DFT results

amorphous In-Ga-Zn oxide (In:Ga:Zn = 10:1:1), metal with a share of the trapped electrons at an O vacancy (charge 0) by LAK ΔSCF on r2SCAN geometries (remark: not checked against measurements; a learned potential made the glass; some sites may ionize in a larger cell; some sites include a lasting rearrangement of the glass) => average In 3d chemical shift for indium bonded to 5 O (11 sites, relative to the mean indium binding energy in the defect-free film) -0.28 eV
amorphous In-Ga-Zn-O (In:Ga:Zn = 1:3:6), Zn atom (bonded to 4 O; 2.37 Å from the defect) at an O vacancy (charge 0; the missing O was bonded to 1 Ga and 3 Zn; nearest metals Zn at 1.4 Å, Ga at 1.6 Å, Zn at 2.4 Å, Zn at 2.6 Å and Zn at 3.3 Å) by r2SCAN (remark: not checked against measurements; a learned potential made the glass; includes a lasting rearrangement of the glass; with the core hole its sign may differ) => initial-state ΔBE(Zn 1s) vs. the Zn mean in the defect-free film -0.55 eV, Zn 1s binding energy shift without final-state effects, relative to the same atom in the absence of the defect -0.09 eV
α-quartz silicon dioxide, Ge–vacancy complex (Ge$_\text{Si}$–V$_\text{O}$), total magnetic moment 0 μB for q = 0 and 1 μB for q = -1 by HSE06 + one-dimensional multiphonon theory (remark: the same atoms are lower as another defect; from an extrapolated curve; such values missed their lab check badly, and real capture can be far faster) => electron capture cross-section σ$_n$ at room temperature via direct multiphonon emission, defect charge q = 0 before capture 7.5e-18 cm², electron capture cross-section σ$_n$ at 150 K via direct multiphonon emission, defect charge q = 0 before capture 2.3e-19 cm², electron capture cross-section σ$_n$ at 450 K via direct multiphonon emission, defect charge q = 0 before capture 3.1e-17 cm², electron capture coefficient C$_n$ at room temperature by direct multiphonon capture, initial charge state 0 1.3e-10 cm³/s, E$_a$ of the electron capture cross section around 300 K, defect initially in charge state 0 0.11 eV
rhodium (111) surface, bare before adsorption, with 16.1 × 10¹⁴ F atoms/cm² adsorbed, reaction F(g) → F(surface), simulation cell with a 0.75 nm² cross-section parallel to the surface by rev-vdW-DF2//r2SCAN+rVV10 (remark: r2SCAN+rVV10 missed its lab check; a rebuilt layer, which a real surface needn't reach; r2SCAN+rVV10's magnetism here may be an artefact) => avg. reaction energy, zero to current coverage -3.36 eV